With a collision-limit estimate on ωB97M(2)//PBE0-D3(BJ), we obtain for the gas-phase reaction InH2(iBu) → InH2 + iBu (remark: not checked against measurements) a common logarithm of an upper bound on the high-pressure-limit rate constant in s⁻¹ at 200 °C of -9.9, a common logarithm of an upper bound on the high-pressure-limit rate constant in s⁻¹ at 300 °C of -4.8 and a common logarithm of an upper bound on the high-pressure-limit rate constant in s⁻¹ at 400 °C of -1.3.
With HSE06 on r2SCAN+rVV10 geometries, we obtain for wurtzite Al0.75Sc0.25N with 8.33% Ga on the cation sublattice ((0001) film, -2% biaxial strain, Al32Sc12Ga4N48 SQS cell, homogeneous polarization switching via the h-BN-like structure) (remark: not checked against measurements) a polarization switching barrier of 460.2 meV per formula unit.
With HSE06-D3(BJ)//r2SCAN+rVV10, we obtain for the etch step (*Si)SiCl3 + Cl(g) → *Si• + SiCl4(g) (Cl• breaking the last Si-Si back bond; once the site has reacted with 2 HCl) on (111) surface of silicon with one H atop every top-layer Si atom (1.15 nm² surface cell) (remark: this method missed its lab check on barriers; a barrierless path may exist; semilocal DFT tends to lower or remove radicals' barriers; the path was followed in a higher electronic state) an overall activation barrier including product desorption (maximum energy increase from any state to a subsequent one) of 0.50 eV.
With HSE06 (partly with r2SCAN force constants) + T-matrix and Boltzmann transport, we obtain for the Cl_As defect in zinc-blende gallium arsenide (#216) (charge-neutral defect, Cl displaced from the lattice site after relaxation) (remark: the same calculation in r2SCAN missed its lab check; rough, as an atom is too loosely held to be harmonic) a defect density required to reduce the lattice thermal conductivity by 10% at 300 K of 1.8e+18 cm^-3 and a defect density required to reduce the lattice thermal conductivity by 50% at 300 K of 2.9e+19 cm^-3.
With transition-state theory on rev-vdW-DF2//r2SCAN+rVV10, we obtain for HfCl4 adsorbed on a full inhibitor layer of butyltrihydroxysilane (bound by Si(nBu)(OH)3 + NH2* → SiC4H11O3* + NH3; 3.4 per nm²) on NH2/NH-terminated amorphous Si3N4 (4.3 NH2/nm², 4.3 NH/nm²) (1.16 nm² supercell, gas pressure 10 Pa) (remark: not checked against measurements; it binds more strongly between the inhibitors; one patch of a glass that a learned potential made; rates may be too high at low temperature; the slab has a lower form; with estimated vibrations) a lg θeq for molecular adsorption at 250 °C, with no reactions considered of -7.7.
Calculations on the gas-phase dissociative ionization e⁻ + SbPhCl2 → SbCl2 + Ph⁺ + 2 e⁻ with ωB97M-V//ωB97X-D3(BJ) (remark: not checked against measurements) yield a thermodynamic threshold (T = 0 K) of 11.00 eV.
Calculations on titanium disilicide (TiSi2) (#70) (C54 structure, b < a < c, uniaxial strain perpendicular to (001), in-plane lattice parameters fixed) with r²SCAN yield a true stress σ at a tensile strain of 1.2% of 5.02 GPa, a true stress σ at a tensile strain of 3% of 11.5 GPa, a true stress σ at a tensile strain of 6% of 19.3 GPa and a true stress σ at a tensile strain of 9% of 25.0 GPa.
With r2SCAN + transition-state theory, we obtain for V_O in amorphous In-Ga-Zn-O (In:Ga:Zn = 1:1:2 at. ratio) (162-atom supercell, sample 6) (remark: a learned potential made the glass; not checked against measurements) a log₁₀(D / cm² s⁻¹) in charge state +2 at 100 °C of -18.1, a log₁₀(D / cm² s⁻¹) in charge state +2 at 200 °C of -14.6, a log₁₀(D / cm² s⁻¹) in charge state +2 at 300 °C of -12.3 and a log₁₀(D / cm² s⁻¹) in charge state +2 at 400 °C of -10.7.